DFT-PBEsol gives the (010) facet of AlNbO7Sc2 in Cm (8.9 Å film) an IP of 6.47 eV.

BLYP gives the (100) facet of Cu2GeSSe2 in Cmc21 (5.8 Å film) an IP of 4.80 eV.

r2SCAN+rVV10 predicts that the (110) facet of Li2NaSb in Fm-3m (16.7 Å film) has an IP of 3.92 eV.

DFT (r2SCAN) gives the (11-20) facet of ordered Ga0.25Al0.75As0.75Sb0.25 in P3m1 (10.2 Å film) an IP of 5.26 eV.

hybrid DFT (HSE06) gives the (11-20) facet of BN2Sc in P3m1 (9.1 Å film) an IP of 2.98 eV.

vdW-DF3-opt1 gives a sheet of In2PbF4 in I4/mmm (1 layer) an IP of 5.46 eV.

HSEsol predicts that the (010) facet of Mg2Te3Zn in Cc (6.7 Å film) has an IP of 6.22 eV.

revTPSS predicts that the (100) facet of germanium oxide in Pnma (7.2 Å film) has an IP of 6.50 eV.

vdW-DF2 predicts that the (11-20) facet of Mg2Pb2S5Sn in R3m (5.9 Å film) has an IP of 4.99 eV.

hybrid DFT (HSE06) gives the (001) facet of BiO4Y in P2/c (10.9 Å film) an IP of 8.39 eV.

HSE12 gives the (11-20) facet of Al2As4BIn in R3m (5.9 Å film) an IP of 5.07 eV.

DFT (LDA) gives the (001) facet of lanthanum sesquiselenide in P21/m (8.4 Å film) an IP of 4.16 eV.

DFT-PBEsol gives the (10-10) surface of Cd2ZnSe3 in P31m (12.6 Å film) an IP of 5.76 eV.

DFT (r2SCAN) gives the (11-20) facet of CoFeSb2Ti2 in R3m (4.1 Å film) (remark: doubtful) an IP of 4.09 eV.

DFT-PBEsol predicts that the (010) facet of Ba2Li2S5Th in C2/m (8.4 Å film) has an IP of 4.69 eV.

vdW-DF3-opt2 gives the (110) facet of Cd2OSe in I-42d (7.9 Å film) an IP of 5.72 eV.

DFT (r2SCAN) gives the (100) facet of dicalcium plumbide in Pnma (18.4 Å film) an IP of 2.62 eV.

DFT (LDA) gives the (11-20) facet of CsF6FeGa in P312 (5.4 Å film) an IP of 3.18 eV.

DFT (r2SCAN) gives the (11-20) facet of MgPbS3Sn in P3m1 (5.9 Å film) an IP of 4.39 eV.

HSE12 predicts that the (010) facet of Ba2O5Y2 in C2/m (8.5 Å film) has an IP of 4.53 eV.

DFT-PBEsol predicts that the (010) facet of AgInMg2Se4 in Cm (8.5 Å film) has an IP of 5.60 eV.

DFT-PBEsol predicts that the (010) facet of ordered CdSe0.6Te0.4 in R3m (6.6 Å film) has an IP of 5.46 eV.

r2SCAN+SOC predicts that the (110) facet of Ca2N5W2 in C2/m (14.0 Å film) has an IP of 1.82 eV.

LAK predicts that the (110) facet of B3 lithium chloride (15.4 Å film) has an IP of 8.02 eV.

HSE06+D3 gives a nanosheet of antimony tritelluride in P-3m1 (2 layers) an IP of 5.00 eV.

LAK gives the (010) facet of S2SeSn6Te3 in C2/m (12.9 Å film) an IP of 4.44 eV.

AM05 gives a (100) film of Ca4GeS5 (about 9 Å thick (on the ordered crystal's own axes), with Cd for the outermost Ca) an IP of 4.85 eV.

rMS-RPBEl gives the (100) facet of germanium-III (11.9 Å film, hydrogen-capped) an IP of 4.84 eV.

HISS gives the (11-20) facet of AgBiSr in P63mc (7.3 Å film) an IP of 4.11 eV.

DFT-PBEsol gives the (100) facet of potassium difluoroiodate in Pca21 (8.3 Å film) an IP of 6.42 eV.

DFT (LDA) gives a nanosheet of S4Se2Sn3 in C2/m (1 layer) an IP of 6.36 eV.

DFT-PBEsol gives the (010) facet of CuSe3SrY in P21/m (8.1 Å film) an IP of 4.86 eV.